Simulation summary

## unpassivated germanium (100) in the p(2×2) tilted-dimer structure, surface Ge atom (bonded to 3 Ge, and to Al of the adsorbate; 0.3 Å below the adsorbate-free surface's top heavy atom) beside reacted AlMe3 (split into C2H6Al (on Ge) and CH3 (on Ge)), at a coverage of 0.78/nm²
r²SCAN+rVV10 results
remark: other products may be lower
minimum Ge–Ge bond length: 2.46 Å
longest Ge–Ge bond length: 2.53 Å
bond length between surface Ge and adsorbate Al: 2.44 Å